{"formula": "tetragonal Ti2Ni2SiGe", "sg": "P-4m2, tetragonal", "xc": "r2SCAN+rVV10", "remark": "doubtful: it includes the strain energy of another functional's geometry", "energy relative to the composition-weighted average of TiNiSi and TiNiGe in their F-43m forms [meV per atom]": -0.350}